First-principles data

With r2SCAN-L, we obtain for Co2 Hf1 Si2 (Fmmm) an atomic volume of 13.1 Å^3/atom. With PBEsol, we obtain for InGa3P4 (Pm) an atomic volume of 21.3 Å^3/atom.